Calculated properties

DFT (PBEsol) gives rock salt ScS (Fm-3m, #225) (at 7.5 GPa) (remark: without LO-TO splitting) a highest zone-center phonon of 365 cm-1.
DFT (PBEsol) gives 2H-Ag (remark: without LO-TO splitting) a highest zone-center phonon of 174 cm-1.